Within r²SCAN, monoclinic Ca2HgO2Br2 (space group C2/m) is found to have a shear modulus of 9.8 GPa, a Young's modulus of 27.6 GPa, a Poisson ratio of 0.40, a density of 5.29 g/cm³, a hydrostatic bulk modulus of 45.0 GPa and a universal anisotropy index of 18.